{"compound": "the reaction Mo(C6H6)2* → Mo(cyclo[CCHCHCHCHCH])(C6H6)* + H* on Mo(321) precovered with 10.8 NH per nm²", "system": "1.67 nm² cell", "method": "harmonic transition-state theory on r2SCAN+rVV10//rev-vdW-DF2", "remark": "the same calculation in rev-vdW-DF2 missed its lab check on clean surfaces' barriers; may be too fast, as any rise to the separated fragments isn't counted", "log10 of the reactive sticking probability at 300 °C, assuming no blocking by the layer": -2.7}
{"compound": "elementary step HCOOH* → HCOO* + H* on Ir(211) precovered with 1.6 cyclopentadienyl groups per nm²", "system": "lateral cell area: 1.82 nm²", "method": "harmonic transition-state theory on optB88-vdW//rev-vdW-DF2", "remark": "the same calculation in rev-vdW-DF2 missed its lab check on clean surfaces' barriers; any barrier to entering the layer is left out", "log10 of the reactive sticking probability at 300 °C, assuming no blocking by the layer": 0.0}
{"compound": "HCHO(ads) → HCO(ads) + H(ads) on Ru(0001) at a Cl precoverage of 5.9 nm⁻²", "system": "lateral cell area: 1.02 nm²", "method": "harmonic transition-state theory on optB88-vdW//rev-vdW-DF2", "remark": "the same calculation in rev-vdW-DF2 missed its lab check on clean surfaces' barriers; any barrier to entering the layer is left out", "log10 of the reactive sticking probability at 300 °C, assuming no blocking by the layer": 0.0}
{"compound": "the reaction HCOOH* → COOH* + H* on Rh(111) precovered with 1.9 (MeCp) per nm²", "system": "1.57 nm² cell", "method": "harmonic transition-state theory on r2SCAN+rVV10//rev-vdW-DF2", "remark": "the same calculation in rev-vdW-DF2 missed its lab check on clean surfaces' barriers; any barrier to entering the layer is left out; the slab's lower magnetic state isn't used", "log10 of the reactive sticking probability at 300 °C, assuming no blocking by the layer": -0.1}